[HSE06+SOC] HfPN₃ (C2/c), holes: Seebeck coefficient at 300 K (doping 1e+18 per cm³) = 556 μV/K, Seebeck coefficient at 300 K (doping 1e+19 per cm³) = 358 μV/K, Seebeck coefficient at 300 K (doping 1e+20 per cm³) = 174 μV/K, Seebeck coefficient at 300 K (doping 1e+21 per cm³) = 52 μV/K
[HSE06+SOC] ScInSe₂ (R3m), holes: Seebeck coefficient at 300 K (doping 1e+18 per cm³) = 324 μV/K, Seebeck coefficient at 300 K (doping 1e+19 per cm³) = 144 μV/K, Seebeck coefficient at 300 K (doping 1e+20 per cm³) = 39 μV/K
[r2SCAN+SOC] HfZr2Pt4Sb4 (I-42m), holes (remark: The undoped crystal's own electrons and holes change the coefficient by 10 μV/K or more up to 10¹⁸ per cm³ at 900 K, and the second set's often at heavier doping and lower temperature too. Those values hang on the gap, and on giving electrons and holes the same relaxation time. HSE06 gives these bands a gap of 1.15 eV): Seebeck coefficient at 300 K (doping 1e+18 per cm³) = 520 μV/K, Seebeck coefficient at 300 K (doping 1e+19 per cm³) = 328 μV/K, Seebeck coefficient at 300 K (doping 1e+20 per cm³) = 169 μV/K, Seebeck coefficient at 300 K (doping 1e+21 per cm³) = 60 μV/K
[r2SCAN+SOC] SrTiGeO5 (P21/c), electrons: Seebeck coefficient at 300 K (doping 1e+18 per cm³) = -563 μV/K, Seebeck coefficient at 300 K (doping 1e+19 per cm³) = -368 μV/K, Seebeck coefficient at 300 K (doping 1e+20 per cm³) = -192 μV/K, Seebeck coefficient at 300 K (doping 1e+21 per cm³) = -79 μV/K
[HSE06+SOC] AgBiOS (P4/nmm), electrons: Seebeck coefficient at 300 K (doping 1e+18 per cm³) = -333 μV/K, Seebeck coefficient at 300 K (doping 1e+19 per cm³) = -152 μV/K, Seebeck coefficient at 300 K (doping 1e+20 per cm³) = -52 μV/K
[r2SCAN+SOC] ZnMo₂O₇ (P2₁), electrons (remark: The electrons are so heavy that they may hop rather than move in bands, which the calculation assumes): Seebeck coefficient at 300 K (doping 1e+18 per cm³) = -750 μV/K, Seebeck coefficient at 300 K (doping 1e+19 per cm³) = -551 μV/K, Seebeck coefficient at 300 K (doping 1e+20 per cm³) = -354 μV/K, Seebeck coefficient at 300 K (doping 1e+21 per cm³) = -164 μV/K
[HSE06+SOC] CuPO3 (R-3), holes (remark: The holes are so heavy that they may hop rather than move in bands, which the calculation assumes): Seebeck coefficient at 300 K (doping 1e+18 per cm³) = 832 μV/K, Seebeck coefficient at 300 K (doping 1e+19 per cm³) = 634 μV/K, Seebeck coefficient at 300 K (doping 1e+20 per cm³) = 435 μV/K, Seebeck coefficient at 300 K (doping 1e+21 per cm³) = 233 μV/K
[HSE06+SOC] ordered Cd₀.₅Zn₀.₅Te (P3m1), holes: Seebeck coefficient at 300 K (doping 1e+18 per cm³) = 369 μV/K, Seebeck coefficient at 300 K (doping 1e+19 per cm³) = 188 μV/K, Seebeck coefficient at 300 K (doping 1e+20 per cm³) = 82 μV/K, Seebeck coefficient at 300 K (doping 1e+21 per cm³) = 27 μV/K